DFT results

## a-Zn₁₉Ge₁₁.₂W₇.₁O₆₂.₇
r2SCAN+rVV10 results
remark: a learned potential made the glass; this method failed its lab check; its conductivities tend to be low
Allen–Feldman thermal conductivity κ_AF at 300 K: 0.639 W/m·K
coefficient of thermal diffusivity at 300 K: 0.268 mm²/s

## a-Hf₂₉.₇Zr₃.₇O₆₆.₇
r2SCAN+rVV10 results
remark: a learned potential made the glass; this method failed its lab check; its conductivities tend to be low
Allen–Feldman thermal conductivity κ_AF at 300 K: 0.873 W/m·K
coefficient of thermal diffusivity at 300 K: 0.342 mm²/s

## a-AsSeS (atomic ratio As:Se:S = 33:43:24)
r2SCAN+rVV10 results
remark: a learned potential made the glass; this method failed its lab check; its conductivities tend to be low
Allen–Feldman thermal conductivity κ_AF at 300 K: 0.148 W/m·K
coefficient of thermal diffusivity at 300 K: 0.108 mm²/s

## a-Al₂₁.₈Zr₁₅.₂O₆₃
r2SCAN+rVV10 results
remark: a learned potential made the glass; this method failed its lab check; its conductivities tend to be low
Allen–Feldman thermal conductivity κ_AF at 300 K: 1.15 W/m·K
coefficient of thermal diffusivity at 300 K: 0.459 mm²/s

## amorphous In49Ga19Sn18Zn14 oxide
r2SCAN+rVV10 results
remark: a learned potential made the glass; this method failed its lab check; its conductivities tend to be low
Allen–Feldman thermal conductivity κ_AF at 300 K: 0.806 W/m·K
coefficient of thermal diffusivity at 300 K: 0.319 mm²/s

## amorphous Ge25Ga20As6Se49
r2SCAN+rVV10 results
remark: a learned potential made the glass; this method failed its lab check; its conductivities tend to be low
Allen–Feldman thermal conductivity κ_AF at 300 K: 0.222 W/m·K
coefficient of thermal diffusivity at 300 K: 0.147 mm²/s

## a-SbTeSe (atomic ratio Sb:Te:Se = 36:39:25)
r2SCAN+rVV10 results
remark: a learned potential made the glass; this method failed its lab check; its conductivities tend to be low
Allen–Feldman thermal conductivity κ_AF at 300 K: 0.166 W/m·K
coefficient of thermal diffusivity at 300 K: 0.138 mm²/s

## a-Al₂₅.₆Hf₁₂O₆₂.₄
r2SCAN+rVV10 results
remark: a learned potential made the glass; this method failed its lab check; its conductivities tend to be low
Allen–Feldman thermal conductivity κ_AF at 300 K: 1.01 W/m·K
coefficient of thermal diffusivity at 300 K: 0.402 mm²/s

## a-Sn₁₉.₈Ga₁₀.₅Al₅.₈O₆₄
r2SCAN+rVV10 results
remark: a learned potential made the glass; this method failed its lab check; its conductivities tend to be low
Allen–Feldman thermal conductivity κ_AF at 300 K: 0.830 W/m·K
coefficient of thermal diffusivity at 300 K: 0.333 mm²/s

## a-SiTe₉
r2SCAN+rVV10 results
remark: a learned potential made the glass; this method failed its lab check; its conductivities tend to be low
Allen–Feldman thermal conductivity κ_AF at 300 K: 0.125 W/m·K
coefficient of thermal diffusivity at 300 K: 0.115 mm²/s

## a-GeSiS (atomic ratio Ge:Si:S = 17:33:50)
r2SCAN+rVV10 results
remark: a learned potential made the glass; this method failed its lab check; its conductivities tend to be low
Allen–Feldman thermal conductivity κ_AF at 300 K: 0.250 W/m·K
coefficient of thermal diffusivity at 300 K: 0.185 mm²/s

## a-Si₂₃.₄Ba₁₄.₉O₆₁.₇
r2SCAN+rVV10 results
remark: a learned potential made the glass; this method failed its lab check; its conductivities tend to be low
Allen–Feldman thermal conductivity κ_AF at 300 K: 0.490 W/m·K
coefficient of thermal diffusivity at 300 K: 0.279 mm²/s